{"formula": "Si2N2O", "sg": "Cmc21", "case": "vacancy of N next to a vacancy of Si", "xc": "PBE0", "remark": "v_N–v_Si(-1) can rearrange into a lower defect; v_N–v_Si can rearrange into a lower defect; v_N can rearrange into a lower defect; the host may rearrange around v_Si(-2); v_Si can rearrange into a lower defect", "Eb (positive means attraction) for V_{N}^+1 + V_{Si}^-2 -> (V_{N}-V_{Si})^-1 [eV]": 5.16}
{"formula": "InGaZnO4", "sg": "P2/m", "case": "N on O's site next to Zn on Ga's site, an ordered alloy", "xc": "DFT-r2SCAN", "remark": "the host may rearrange around N_O–Zn_Ga(+2); the host may rearrange around N_O(+3); N_O(+3) may not be converged", "Eb (positive means attraction) for N_{O}^+3 + Zn_{Ga}^-1 -> (N_{O}-Zn_{Ga})^+2 [eV]": 1.77}
{"formula": "zincblende indium phosphide", "sg": "F-43m", "case": "S-Si pair (S_{P}–Si_{In})", "xc": "DFT-HSE06", "Eb (positive means attraction) for Fermi energy at the valence band edge [eV]": -0.62, "Eb (positive means attraction) for Fermi energy at mid-gap [eV]": -0.62, "Eb (positive means attraction) for Fermi energy at the conduction band edge [eV]": -0.60, "Eb (positive means attraction) for neutral pair from neutral constituents [eV]": -0.60}
{"formula": "β-gallium oxide", "case": "Hf-O pair (Hf_{Ga}–O_{i})", "xc": "DFT-HSE06", "Eb (positive means attraction) for Fermi level at the host's own trapped hole's level [eV]": -0.18, "Eb (positive means attraction) for Fermi energy at mid-gap [eV]": 0.39, "Eb (positive means attraction) for Fermi energy at the conduction band edge [eV]": 2.10, "Eb (positive means attraction) for neutral pair from neutral constituents [eV]": 1.96}